Calculated properties

Calculations on InGa2NAs2 in Imm2 with r2SCAN yield an a-axis lattice constant of 3.806 Å, a b lattice parameter of 3.894 Å, a c-axis length of 16.19 Å, a D_calc of 5.786 g/cm³, an average nearest-neighbor distance of 2.282 Å and a minimum distance from N to its nearest neighbors of 2.116 Å.